DFT results

bismuthyl iodide [I4/mmm] by r2SCAN+rVV10 => crystal density 7.17 g/cm^3, energy relative to competing phases 22 meV/atom, cohesive energy of the solid 3.36 eV per atom; vs experiment: BiOI (tetragonal, P4/nmm): density = 7.92 g/cm³ (298 K)
ZrPtSi [Pnma] by PBEsol, Reuss's bound at 300 K => Reuss-averaged bulk modulus at 300 K (PBEsol) 193 GPa
ordered As2Te1.5S1.5 [P21] by r2SCAN+rVV10 => magnetization M 0.00 μB/atom
KIr2P2 [I4/mmm] by r2SCAN meta-GGA => electrical resistivity at 300 K 22.2 μΩ cm
PtTe [R-3m] by r2SCAN meta-GGA => crystal density 11.34 g/cm^3, energy relative to competing phases -12 meV/atom, cohesive energy of the solid 4.36 eV per atom, D(E_F) 0.45 per eV per atom
KAg3O2 [Ima2], temperature: 300 by Boltzmann equation in r2SCAN => direction-averaged lattice contribution to the thermal conductivity at 300 K from Boltzmann transport theory at the r2SCAN level 1.53 W/(m·K)
Zn2Ga7P9 [Imm2] by r2SCAN meta-GGA => magnetization M 0.00 μB/atom
In3Sn [P4/mmm] by r2SCAN meta-GGA => formation energy from the elements 0.06 eV per atom
Mg4Al3Ge4 [C2/m] by r2SCAN meta-GGA => average volume per atom 18.6 Å3/atom
K2PbSnO3 [P21] by DFT (PBEsol) => calculated minimum direct energy gap 1.50 eV
Hg4ZrCl5 [Cmmm], wavelength: 633, thickness: 10 by r2SCAN+rVV10, from the optical spectrum => free-carrier plasma energy 3.72 eV
Li7TaO4F4 [I4/mmm] by DD-r2SCANH with spin-orbit coupling => lowest direct band-to-band transition energy minus band gap in DD-r2SCANH 0.16 eV